First-principles data

[GFN1-xTB (tight binding)] tetragonal SnGe₃ (P4̄m2), ε_biax = +1% in the (001) plane: strain energy = 1.419 meV per atom, average in-plane normal stress (+ tensile, − compressive) = 0.835 GPa
[HSE03] cubic Si₄GeC₃ (P4̄3m), ε_biax = -1.6% in the (001) plane: calculated E_gap = 0.00 eV
[PBEsol on HSE06 bands with spin–orbit coupling] zinc-blende CdS (F-43m), +0.75% uniaxial strain along [111]: electron mobility averaged over all directions at room temperature = 412.7 cm²/(V s), electron mobility along the stress direction at room temperature = 420.5 cm²/(V s), average electron mobility perpendicular to the stress at room temperature = 408.8 cm²/(V s), directionally averaged hole mobility at room temperature = 30.18 cm²/(V s), μh along the stress axis at room temperature = 21.04 cm²/(V s), mean hole mobility transverse to the applied stress at room temperature = 34.76 cm²/(V s); vs observed: unstrained CdS (hexagonal, P63mc): hole mobility 50 cm²/(V s) (300 K, highest reported); unstrained CdS (sphalerite, F-43m): electron mobility 20 cm²/(V s)
[HISS] TiAgZnIn (P4mm): V/N = 17.4 Å³ per atom